Simulation summary

Calculations on Na substituting for K (next to 6 Bi and 8 K) in K₅AuBi₂ [#166] (1 of 20 replaced) with PET-OMat-S (machine-learned potential) yield a substitutional energy of 0.26 eV.
With r2SCAN+D3(BJ), we obtain for Zr substituting for Nb in 1T-niobium ditelluride (1 of 9 replaced) a substitutional energy of -1.49 eV.
With r2SCAN meta-GGA, we obtain for Au substituting for Ir in Mg₂Ir₂Si [#12] (1 of 12 replaced) a substitutional energy of 1.45 eV.
Calculations on Ti substituting for vanadium (site 3 of 3) in HfV₃Al₂C₂ [#156] (1 of 12 replaced) with PET-MAD-S 1.6 (machine-learned potential) yield a substitutional energy of -0.59 eV.
Calculations on W substituting for Mo (next to 4 S and 2 Se) in Mo₃ReS₄Se₄ [#44] (1 of 6 replaced) with rVV10 yield a substitutional energy of 0.31 eV.
Calculations on Zr substituting for Ti in Ti₂Pd₅ [#2] (1 of 8 replaced) with SevenNet-l3i5 (machine-learned potential) yield a substitutional energy of -0.44 eV.
Calculations on Sr substituting for Ba (site 3 of 3) in Ba4Nb2O9 [P63/m] (1 in 8) with r2SCAN meta-GGA yield a substitutional energy of -0.13 eV.
Calculations on Sn substituting for Mg in MgMn₂Rh₃ [#123] (1 of 4 replaced) with GGA-PBEsol yield a substitutional energy of -0.74 eV.
With SevenNet-0+D3(BJ) (machine-learned potential), we obtain for As substituting for P (site 3 of 4) in Ga₂Al₃P₄Sb [#44] (1 of 12 replaced) a substitutional energy of 0.21 eV.
Calculations on Sn substituting for Si (site 5 of 8) in Ge₃Si₈C [#156] (1 of 32 replaced) with r2SCAN+SOC (remark: doubtful: it includes the strain energy of another functional's geometry) yield a substitutional energy of 0.94 eV.
Calculations on As substituting for Ge (site 3 of 3) in Ge₃Si [#26] (1 of 24 replaced) with vdW-DF-cx (remark: doubtful: it includes the strain energy of another functional's geometry) yield a substitutional energy of 0.51 eV.
With GGA-PBEsol, we obtain for Zn substituting for Al in a sheet of aluminum chloride (1 of 8 replaced) a substitutional energy of 3.92 eV.
With r2SCAN meta-GGA, we obtain for Re substituting for Si (site 2 of 2) in palladium silicide [#157] (1 of 9 replaced) a substitutional energy of 3.79 eV.
Calculations on Pt substituting for Pd (next to 2 Cu, 3 In and 7 Pd) in Pd₄CuIn [#12] (1 of 24 replaced) with PET-OMat-S (machine-learned potential) yield a substitutional energy of 0.11 eV.
Calculations on Li substituting for Si in 3C-silicon carbide (1 of 27 replaced) with GGA-PBEsol (remark: doubtful) yield a substitutional energy of 5.51 eV.
With DFT-LDA, we obtain for Sb substituting for Sn (next to 4 Sn and 2 Te) in Sn₃Te [#123] (1 of 24 replaced) (remark: doubtful: it includes the strain energy of another functional's geometry) a substitutional energy of 0.07 eV.
With HSE06 hybrid DFT, we obtain for Cd substituting for Tl (site 1 of 2) in KNaTl2Br4 [P2/m] (1 in 8) (remark: doubtful: it includes the strain energy of another functional's geometry) a substitutional energy of 1.50 eV.
Calculations on Zr substituting for Sr in SrGeO3 [Pm-3m] (1 in 8) with MACE-MPA-0+D3(BJ) (machine-learned potential) yield a substitutional energy of 1.21 eV.
Calculations on Lu substituting for La in CaLaPdCu [#216] (1 of 8 replaced) with r2SCAN+SOC (remark: doubtful) yield a substitutional energy of -0.05 eV.
With GGA-PBEsol, we obtain for Co substituting for Ir (5-fold site) in LaIr₂SnGe [#67] (1 of 12 replaced) a substitutional energy of 0.46 eV.
Calculations on La substituting for Sr (site 1 of 2) in Sr₂IrZn [#160] (1 of 14 replaced) with GAM (remark: doubtful: it includes the strain energy of another functional's geometry) yield a substitutional energy of -0.59 eV.
Calculations on Ge substituting for In in InAlBi2 [I-42d] (1 in 8) with r2SCAN meta-GGA yield a substitutional energy of 1.05 eV.
Calculations on Zn substituting for Ga (next to 3 P and 1 Sb) in Ga₂Al₂P₃Sb [#6] (1 of 8 replaced) with HSE06 hybrid DFT (remark: doubtful: it includes the strain energy of another functional's geometry) yield a substitutional energy of 0.69 eV.
Calculations on Bi substituting for Se (site 4 of 7) in Ta2Mo2SSe7 [Pm] (1 in 14) with r2SCAN+D3(BJ) yield a substitutional energy of 2.21 eV.
Calculations on Mo substituting for Nb in niobium diarsenide [#12] (1 of 16 replaced) with r2SCAN meta-GGA (remark: doubtful) yield a substitutional energy of 1.10 eV.
With GGA-PBEsol, we obtain for Ta substituting for Nb in Nb2Cr3Fe [R-3m] (1 in 8) a substitutional energy of -0.22 eV.
With HSE06 hybrid DFT, we obtain for Sn substituting for In in InAl₃N₂P₂ [#6] (1 of 4 replaced) (remark: doubtful: it includes the strain energy of another functional's geometry) a substitutional energy of 1.35 eV.
With mBEEF, we obtain for Hf substituting for Bi in SrAgBiSe₃ [#11] (1 of 4 replaced) (remark: doubtful: it includes the strain energy of another functional's geometry) a substitutional energy of -1.94 eV.
With SevenNet-0 (machine-learned potential), we obtain for Hf substituting for La in LaAl₃O₆ [#15] (1 of 4 replaced) a substitutional energy of 1.48 eV.
With GGA-PBEsol, we obtain for Ga substituting for Au (next to 3 In and 6 Lu) in LuAuIn [#157] (1 of 9 replaced) (remark: doubtful) a substitutional energy of 0.94 eV.
Calculations on Ga substituting for Al in TiRuRhAl [F-43m] (1 in 8) with mBEEF (remark: doubtful: it includes the strain energy of another functional's geometry) yield a substitutional energy of 0.67 eV.
Calculations on Pb substituting for Bi (site 2 of 2) in SrBiO₃ [#15] (1 of 8 replaced) with GGA-PBEsol yield a substitutional energy of 0.68 eV.